Calculations on S on O's site in beta-Ga2O3 in C2/m (threefold (two octahedral Ga neighbors) O site, charge +2, S relaxed off the site, no free-carrier scattering, 1e20 defects/cm³) with HSE06 (partly with r2SCAN force constants) + T-matrix and Boltzmann transport (remark: the same calculation in r2SCAN missed its lab check on dopants that give free carriers; the defect's scattering is probably a little low; the longest shear waves are probably too slow) yield a mean phonon-defect scattering rate from the force-constant change alone (1 THz) of 0.86 ns⁻¹.